Calculated properties

Cs₂K₂SnGeF₁₂ (C2) by MS-B86bl (remark: doubtful: it includes the strain energy of another functional's geometry) => mixing energy relative to CsKSnF₆ and CsKGeF₆ in the P312 structure 0.601 meV per atom